Calculated properties

- Mg2PtAg3O6, (010) film, about 14 Å thick ({11-20} on the underlying hexagonal axes), with Ca for the outermost Mg: HSE06 calculated E_gap 0.00 eV
- Sc3Pd2 (space group P4/mmm), (110) slab, 9.2 Å thick: vdW-DF3-opt2 DOS near EF (about ±0.2 eV) 0.997 states/eV per atom
- BaAg, (010) slab, ~10 Å thick: r²SCAN work function 2.49 eV
- TiW4 (space group I4/m): PBEsol DOS near EF (about ±0.2 eV) 0.553 states/eV per atom
- InGaAlSb3 (space group Amm2): HSE06 DOS near EF (about ±0.4 eV) 0.274 states/eV per atom
- HfPd2Sn, (110) slab, ~9 Å thick: PBEsol unit-cell parameter a 4.611 angstrom, b-axis length 6.521 angstrom, mean NN distance 2.746 angstrom, thickness t measured between outermost atomic centres 7.223 angstrom
- ScCuZrSe4 (space group Imma), point defect V_Se^0 (next to 1 Cu, 1 Sc and 2 Zr), 28-atom supercell, elemental reference states: r²SCAN E_form 3.85 eV
- CoCu2Al3 (space group P3m1), (11-20) slab, 6.8 Å thick: PBEsol (remark: doubtful) spin polarization near the Fermi level -19.26 %
- TaW2 (space group I4/mmm), point defect Ta_W^0, 27-atom host supercell: optB88-vdW DOS near EF (about ±0.4 eV) 0.500 states/eV per atom
- Zr2Co2Sn (space group Cmmm), (110) slab, 3.7 Å thick: HSE06 (remark: doubtful: it includes the strain energy of another functional's geometry) γ_surf 1.90 J m-2
- Au3Cu (space group C2/m), point defect Hg_Au (site 2 of 3), 1 out of 24: LDA DOS near EF (about ±0.4 eV) 0.278 states/eV per atom
- Y3Pt2Ni (space group P2_1/m), point defect Ca_Y (next to 1 Ni and 6 Pt), 1 out of 12: BEEF-vdW (remark: doubtful: it includes the strain energy of another functional's geometry) substitution energy E_sub 0.71 eV
- La4Cu2O (space group I4/mmm), (100) slab, 4.9 Å thick: HISS calculated E_gap 0.00 eV
- Ba3Zn4Ge2 (space group C2/m), (110) surface, 8.2 Å film: HISS work function 3.10 eV
- YNb2Pd9 (space group I4/mmm), point defect V_Pd^0 (site 3 of 4), 24-atom supercell, elemental reference states: r²SCAN E_form 1.87 eV
- B11 TiAg (space group P4/nmm), Fe substituting for Ag, 1 in 16: PBEsol substitution energy E_sub 1.05 eV
- MnCo3Ga2 (space group Cmmm): r²SCAN magnetization M 0.93 μ_B/atom
- Au5Ag6Ga, (001) film, about 12 Å thick ({110} on the underlying tetragonal axes), with In for the outermost Ag: HSE06 (remark: doubtful) DOS near EF (about ±0.2 eV) 0.314 states/eV per atom
- Sc3HfCu2 (space group P4/mmm), (110) slab, 4.5 Å thick: vdW-DF (remark: doubtful: it includes the strain energy of another functional's geometry) γ_surf 1.34 J m-2
- Y4CuZn2Ga (space group R-3m), (11-20) slab, 9.9 Å thick: r²SCAN calculated E_gap 0.00 eV
- CuGaAl (space group P4/nmm), (100) slab, 4.1 Å thick: r2SCAN+D3(BJ) γ_surf 1.42 J m-2
- BaCo2F6 (space group P-31m): PET-OMat-S (machine-learned potential) (remark: without LO-TO splitting) highest optical phonon frequency at Γ 420 cm⁻¹
- Cd2ZnSeTe2 (space group Cmc2_1): PBEsol ΔEf -0.45 eV per atom
- V6B3C (space group C2/m): MACE-MPA-0 (machine-learned potential) compression modulus 227 GPa
- FeCo2Pd2 (space group P-1): PBEsol+DMFT calculated E_gap 0.00 eV
- MgVN2 (space group R-3m), (10-10) slab, 5.8 Å thick: HISS calculated E_gap 0.00 eV
- Nb6Mn7 (space group R-3m): r²SCAN compression modulus 239 GPa
- VSn2 (space group I4/mcm), (101) slab, 10.3 Å thick: PBEsol work function 4.36 eV
- MgLaSi2 (space group I41/amd), neutral Mg vacancy, 32-atom cell, from the pure elements: r²SCAN E_form 1.56 eV
- Cs2PdBi2 (space group C2/c), Ba substituting for Cs (18-fold site), 1 in 12: SCAN+rVV10 (remark: doubtful: it includes the strain energy of another functional's geometry) substitution energy E_sub -0.41 eV
- MgAgAs-type TiPtGe, point defect Cr_Ge, 1 out of 8: optB88-vdW substitution energy E_sub 3.16 eV
- Cs4AgI3 (space group Cmmm), point defect Hg_Ag, 1 out of 4: DD-RSH-CAM calculated maximum bandgap in the neighbourhood of the Fermi energy 2.208 eV, calculated occupied-unoccupied gap 1.621 eV, net μ_spin per cell 1 μ_B, largest on-site spin moment 0.085 μ_B